## 4H-SiC (P63mc), F_C–V_C center, 4H polytype, charge +2, spin 1/2, on the quasi-cubic site of C and the quasi-cubic site of C, about C1 symmetry, nucleus: C with 4 Si at 1.86 to 1.90 Å, 4.85 Å from the atom with the most spin
r2SCAN on HSE06 geometries results
remark: in a test radical the isotropic part was over 25% off the all-electron value
isotropic ¹³C hyperfine coupling a: 29.9 MHz
axial ¹³C hyperfine coupling b (A∥ = a + 2b): 5.02 MHz